When the point defect Sb_{Si} in linzhiite (FeSi₂) (1 of 36 replaced) is calculated with MACE-MPA-0 (machine-learned potential), the substitution energy is 1.95 eV.